DFT results

formula; space group; system; functional; remark; result; experiment
Nb2TiO3; P4/mmm, tetragonal; -; r2SCAN meta-GGA; -; bulk modulus B 250 GPa; -
PtO2; Cmce, orthorhombic; temperature: 600, bands: hse06, doping: 21; r2SCAN's bands fitted to HSE06's (with spin-orbit coupling); -; signed HSE06+SOC energy gap of the underlying bands (negative = overlap) 3.07 eV; -
Ga2CuLi4(10-11) slab; R-3m, rhombohedral; -; r2SCAN meta-GGA; -; electron work function 2.80 eV; -
BePt6Ir2Si3(110) slab; F-43m, cubic; -; r2SCAN meta-GGA; -; surface energy 2.07 J/m^2; -
Ga3ScO5; C2/m, monoclinic; -; HSE06 hybrid DFT; -; "computed smallest valence-to-conduction band separation at the same k-point 3.96 eV; density 4.61 g/cm^3; energy above the convex hull of competing phases 28 meV/atom"; -
Al3Be17Co4; I-42m, tetragonal; -; r2SCAN meta-GGA; -; "shear elastic modulus 158 GPa; Young's modulus of elasticity 356 GPa"; -
KCs2SbF6(110) slab; I4/m, tetragonal; -; r2SCAN+rVV10; -; surface energy 0.12 J/m^2; -
Ca2Na2N; R-3m, rhombohedral; -; r2SCAN+rVV10; -; reflectance difference between polarizations at 1064 nm 26 points; -
GaInAuAgTe3Se; P1, triclinic; -; HSE06 hybrid DFT; -; computed smallest valence-to-conduction band separation at the same k-point 0.94 eV; -
BeTe; P63mc, hexagonal; -; Boltzmann equation in r2SCAN+rVV10; -; "wave-like tunneling fraction of the lattice thermal conductivity at 300 K from the Boltzmann transport equation with r2SCAN 0.25 %; lattice thermal conductivity anisotropy ratio κ_max/κ_min at 300 K (BTE, r2SCAN) 1.60; smallest principal value of the lattice thermal conductivity tensor at 300 K from r²SCAN with van der Waals interactions 38.8 W m-1 K-1; mean relative phonon linewidth at 300 K (BTE, r2SCAN) 0.21 %; direction-averaged lattice contribution to the thermal conductivity at 300 K from Boltzmann transport theory at the r2SCAN level 54.43 W m-1 K-1"; -
TlCs2As3P4; Cc, monoclinic; -; DD-r2SCANH with spin-orbit coupling; -; difference between the lowest direct and fundamental band gaps (E_dir − E_g) in DD-r2SCANH 0.01 eV; -
lepidocrocite (FeO2H); Cmc21, orthorhombic; temperature: 300; Boltzmann equation in r2SCAN+rVV10; without scattering by spins; "direction-averaged lattice contribution to the thermal conductivity at 300 K from Boltzmann transport theory at the r2SCAN level 12.68 W m-1 K-1; smallest principal value of the lattice thermal conductivity tensor at 300 K from r²SCAN with van der Waals interactions 5.49 W m-1 K-1; lattice thermal conductivity anisotropy ratio κ_max/κ_min at 300 K (BTE, r2SCAN) 3.21"; FeO2H (goethite, Pnma): thermal conductivity = 2.91 W/(m K) (polycrystal, 298 K)
MgP2N4; R-3; -; HSE06 hybrid DFT; -; computed smallest valence-to-conduction band separation at the same k-point 6.26 eV; -
Mg8Ni3O12; P3112; -; r2SCAN+U; -; mean atomic volume 9.5 Å3/atom; -
L10 ZnNi; -; -; r2SCAN meta-GGA; -; electrical resistivity of a square nanowire 8 nm wide at 300 K (r2SCAN) 10.6 uOhm cm; -
VTbB4; Cmmm, orthorhombic; -; r2SCAN meta-GGA; -; room-temperature resistivity 30.1 uOhm cm; -
Pb2Cs2O3; R-3m, rhombohedral; -; HSE06 hybrid DFT; -; mean atomic volume 27.7 Å3/atom; -
Sb2TeSe2; Pnma, orthorhombic; temperature: 600, bands: hse06, carriers: electrons, doping: 19; perturbation theory (r2SCAN); -; ε_∞ used in AMSET 19.4; -
Al4Ga2NiNa; P4/mmm, tetragonal; -; r2SCAN meta-GGA; -; net magnetic moment μ 0.00 Bohr magnetons per atom; -
IrV3O9; C2/c; -; HSE06 hybrid DFT; -; HSE06 BTE lattice thermal conductivity κ_L in the best-conducting direction at 300 K 1.81 W m-1 K-1; -
SrBrCl; Pnma, orthorhombic; -; r2SCAN meta-GGA; -; enthalpy of formation -2.66 eV/atom; -
CuRa2O3; Cmcm, orthorhombic; -; r2SCAN+U; -; enthalpy of formation -2.01 eV/atom; -
Bi2La; C2/m, monoclinic; -; r2SCAN meta-GGA; -; enthalpy of formation -0.86 eV/atom; -
NiMn5N5; P4/nmm; -; r2SCAN, harmonic; -; "maximum phonon frequency (r2SCAN) 636 cm-1; min. cell-doubling phonon freq. (r2SCAN, imaginary as negative) 25 cm-1; band-edge frequency ratio f_upper/f_lower of the first phononic bandgap calculated with r2SCAN (1 if no gap exists) 1.02; harmonic vibrational heat capacity per unit volume at 298 K calculated with r2SCAN 3.54 MJ/(m³·K)"; -